Computed values

Within BEEF-vdW, Cl incorporated on the Se sublattice (Cl_Se) in famatinite-type Cu₃AsSe₄ (site fraction 1/16) (remark: doubtful: it includes the strain energy of another functional's geometry) is found to have a substitutional energy of -0.85 eV.
W incorporated on the Mo sublattice (W_Mo) in Mo₂TlPrO₈ (P4/nnc) (site fraction 1/4) was studied in r2SCAN meta-GGA, where its computed maximum gap around the Fermi energy equals 1.608 eV.
Within HSE06+D3(BJ), neutral vanadium on the Nb site (site 2 of 2) in VWNb₂S₈ (Pmm2) (24-atom supercell) is found to have a spin polarization near the Fermi level of -29.95 % and a highest spin moment of any atom of 1.542 μB.
Neutral Zn on the Ti site (Zn_Ti) (11-fold site) in ZnTi₆Te₂ (P-62m) (27-atom supercell) was studied in r2SCAN meta-GGA, where its average outward breathing displacement of the defect's nearest neighbours equals 0.005 Å and its displacement d_max of the most displaced host atom equals 0.207 Å.
Within optB88-vdW, ZrYHCl (R3m) is found to have a DOS within ~0.2 eV of EF of 1.080 states/eV per atom and a mean Fermi speed of 1.588 10⁵ m/s.
the (001) CuZr₂Ge₄ surface (Cmcm) (7.5 Å thick) was studied in DFT (PBEsol), where its average nearest-neighbour interatomic distance equals 2.564 Å, its slab thickness between the outermost nuclei equals 5.909 Å and its minimum interatomic distance equals 2.326 Å.
Bi₂Li₂SeS (Pm) was studied in BLYP (remark: doubtful: it includes the strain energy of another functional's geometry), where its mixing energy relative to LiBiS and LiBiSe in the P21/m structure equals 2.764 meV/atom.
Li incorporated on the Cu sublattice (Li_Cu) in Cu₃Ge (P6₃/mmc) (site fraction 1/18) was studied in r2SCAN meta-GGA, where its DOS within ~0.4 eV of EF equals 0.261 states/eV per atom.